Calculated properties

crystal; symmetry; case; functional; remark; result
Cu2HgSiS2Se2; Fmm2; -; LDA; doubtful: it includes the strain energy of another functional's geometry; formation energy -0.4 eV per atom
KAgSbCl6; C2; -; PET-MAD-S 1.6 (machine-learned potential); -; average volume per atom 30 Å³/atom
Hf₄CB₃; P4/mmm; -; mBEEF; -; computed band gap Eg 0.0 eV
Ta2VC3; P4/mmm; -; OFR2; doubtful: it includes the strain energy of another functional's geometry; formation energy -0.6 eV per atom
YHOSe; P2₁/m; -4.5% (001) biaxial strain, out-of-plane dimension fixed; HSE06; -; computed band gap Eg 2.8 eV
Zn₇Sn₃; C2/m; -; r2SCAN; doubtful: it relaxed to a cell whose proportions differ from the given one's by over 8%; softest optical mode frequency at q = 0 (negative if unstable) -42.36 cm^-1
VFeSb; P63/mmc; +3% uniaxial strain along [1-100], other dimensions held; HISS; doubtful; "spin polarization around the Fermi energy 16.30 %; largest local spin magnetic moment μ_spin 2.575 μB"
NaSe; Cmce; -; PBEsol; without LO-TO splitting; highest Γ-point phonon frequency 230 cm^-1
PtSeS; P2/m; -; rVV10; -; average volume per atom 21 Å³/atom
ScInBiO₂; I4mm; biaxially strained by +1.2% in the (001) plane; MACE-MPA-0 (machine-learned potential); -; average volume per atom 19 Å³/atom
Zn₄S₂SeTe; Pm; -; PBEsol+D3(BJ); -; formation energy -0.6 eV per atom
VIr; P2₁/m; at the lattice parameters of NbIr; HSE06; -; computed band gap Eg 0.0 eV